Computed values

When ordered WReSe3.5Te0.5 (#6) (uniaxial strain ε = +1.5% along [100]) is calculated with PBE+D3(BJ), the mean atomic volume is 20.5 Å³/atom. When F3HgNi (#221) (AFM, alternating (001) planes) is calculated with BLYP+U (remark: doubtful: it includes the strain energy of another functional's geometry), the energy with respect to the ferromagnetically initialized state is 9.18 meV per Ni atom. We ran r2SCAN on InO4P (#141) and found that its orientationally averaged effective hole mass (harmonic average) is 4.691 m_e. When CoLi7Mn4O12 (#5) (ε_biax = +1% in the (001) plane) is calculated with PBEsol (remark: not the ground state), the mean atomic volume is 8.5 Å³/atom. We ran vdW-DF-cx on ordered Ga0.5Al1.5Se3 (#148) and found that its calculated VBM–CBM gap is 0.18 eV. We ran PBE on ClFe2P (#115) and found that its theoretical density is 4.888 g/cm³, its mean nearest-neighbour (NN) spacing is 2.267 angstrom, its unit-cell parameter a is 2.912 angstrom, its lattice parameter c is 7.135 angstrom and its average Fe-site bond length (4 nearest neighbors) is 2.303 angstrom. We ran PBE on ordered In0.8Ga0.2Bi (#119) (in the In4GaSb5 lattice) (remark: doubtful) and found that its near-Fermi-level density of states (DOS, window half-width ≈ 0.2 eV) is 0.094 states/eV per atom. When a 2D sheet of Br2Cd is calculated with r2SCAN, the average in-plane Young's modulus of the sheet is 26.14 N/m. When CNb3S2 (#164) (P = 9 GPa) is calculated with PBEsol, the mean atomic volume is 13.4 Å³/atom. We ran r2SCAN on ordered CdS0.75Te0.25 (#156) (ε_biax = -1.2% in the (0001) plane) and found that its lowest zone-center optical phonon frequency (negative if imaginary) is 23.53 1/cm. We ran PBE on a 2D sheet of S2Ta and found that its near-Fermi-level density of states (DOS, window half-width ≈ 0.2 eV) is 0.516 states/eV per atom and its average in-plane Young's modulus of the sheet is 90.74 N/m. We ran PBEsol on ordered PbSnS1.2Te0.8 (#8) (ε_biax = +1.2% in the (100) plane) and found that its strain-induced change in total energy is 2.555 meV/atom and its average in-plane stress (tensile positive) is 1.212 GPa. We ran PBE on ScInGa2N4 (R3m) and found that its unit-cell parameter a is 3.155 angstrom, its lattice parameter c is 30.60 angstrom, its theoretical density is 6.707 g/cm³ and its mean nearest-neighbour (NN) spacing is 2.205 angstrom. When BrSSb (#62) (+2.25% equibiaxial strain in (001), other strain components zero) is calculated with PBE+D3(BJ) (remark: without LO-TO splitting), the maximum zone-center phonon frequency (no LO-TO splitting) is 316 1/cm. When cubic BaFeO3 is calculated with PW91, the near-Fermi-level density of states (DOS, window half-width ≈ 0.2 eV) is 0.215 states/eV per atom, the spin polarisation of the electronic states near the Fermi level is -14.18 % and the largest local spin magnetic moment μ_spin is 2.896 μB. When Hf3VS8 (P-3m1) (-2% biaxial strain in the (0001) plane) is calculated with HSE03, the net spin moment is 0.08 μB per atom. We ran PET-MAD-S 1.6 (machine-learned potential) on CsCl-type RuSi (uniaxial strain ε = -3% along [001]) and found that its strain-induced change in total energy is 14.25 meV/atom and its uniaxial stress σ (positive in tension) is -12.51 GPa. We ran HSE06@PBE on AlBN2 (P3m1) and found that its calculated VBM–CBM gap is 5.52 eV. We ran rev-vdW-DF2 on S2Se2SnW (#10) (P = 2 GPa) and found that its unit-cell parameter a is 5.517 angstrom, its length of lattice vector b is 3.451 angstrom, its lattice parameter c is 6.755 angstrom, its theoretical density is 6.787 g/cm³, its mean nearest-neighbour (NN) spacing is 2.499 angstrom and its shortest S–X distance (X in the first shell) is 2.437 angstrom. We ran PBEsol on ordered Ta0.5Nb0.5Co3 (#187) (uniaxial strain ε = +2.4% along [0001]) and found that its near-Fermi-level density of states (DOS, window half-width ≈ 0.2 eV) is 0.980 states/eV per atom, its strain-induced change in total energy is 8.063 meV/atom and its uniaxial stress σ (positive in tension) is 9.609 GPa. When ordered In0.2Ga0.6Al0.2Sb0.2As0.8 (#8) is calculated with r2SCAN, the formation energy per atom is -0.40 eV per atom. When Zn6P3As (R-3m) is calculated with PET-OMat-S (machine-learned potential), the lowest zone-center optical phonon frequency (negative if imaginary) is -67.58 1/cm. When La3N3O4Ta2 (#119) is calculated with PW91, the near-Fermi-level density of states (DOS, window half-width ≈ 0.4 eV) is 0.263 states/eV per atom. When La2O2Te (#139) is calculated with HSE06, the calculated min. direct gap is 3.073 eV.